{"formula": "bare W(110) surface", "case": "WOCl4 adsorbed on a full inhibitor layer of aniline (bound by aniline → C6H6N* + ½ H2; 2.7 per nm²), 1.48 nm² cell", "xc": "transition-state theory on rev-vdW-DF2//r2SCAN+rVV10", "remark": "not checked against measurements; each molecule is taken to wait as the bound ion; the adsorbed precursor is ionized, so this holds only at about one per cell; with estimated vibrations", "Arrhenius activation energy of molecular desorption at 400 °C [eV]": 1.50, "log10 k_des (k_des in s⁻¹) for desorption of the intact molecule at 250 °C": 2.3, "log10 k_des (k_des in s⁻¹) for desorption of the intact molecule at 400 °C": 5.5, "log10 k_des (k_des in s⁻¹) for desorption of the intact molecule at 550 °C": 7.5}
{"formula": "aminated m-HfO₂(001) slab carrying bridge-bonded NH₂ (3.8 nm⁻²) and bridge-bonded OH (3.8 nm⁻²)", "case": "reaction O-H* + MoO2Cl2 → O-MoO2Cl* + HCl at a full inhibitor layer of aniline (bound by aniline + NH2* → C6H6N* + NH3; 3.8 per nm²), 1.06 nm² cell, gas at 10 Pa", "xc": "transition-state theory on rev-vdW-DF2//r2SCAN+rVV10", "remark": "not checked against measurements; from a constrained structure, not a true saddle; the slab has a lower form; with estimated vibrations", "decadic logarithm of the rate coefficient in s⁻¹ for reaction out of the adsorbed state at 400 °C": -1.3}
{"formula": "wurtzite CoO(0001) with 5.7 bridging OH per nm² (a model of cobalt's native oxide)", "case": "reaction [C4H9S]* + Ru(tmm)(CO)3 → [C4H9S]Ru(tmm)(CO)2* + CO (Ru(tmm)(CO)3 = tricarbonyl(trimethylenemethane)ruthenium) at a full inhibitor layer of butanethiol (bound by BuSH + OH* → C4H9S* + H2O; 5.7 per nm²), less one molecule per cell,, 1.40 nm² cell", "xc": "optB88-vdW//r2SCAN+rVV10", "remark": "not checked against measurements; from a constrained structure, not a true saddle; this method nearly closes the oxide's gap", "E_TS − E(separated reactants) [eV]": 3.68, "energy barrier with respect to the adsorbed state [eV]": 4.33}
{"formula": "bare Ru(0001)", "case": "full inhibitor layer of imidazole (bound by imidazole → C3H3N2* + ½ H2), 1.57 nm² cell, 4.4 molecules per nm²", "xc": "r2SCAN+rVV10", "remark": "this method missed its lab check on layers' densities and losses; this form may be reached only by further steps", "mean ΔE_rxn per molecule [eV]": -1.27}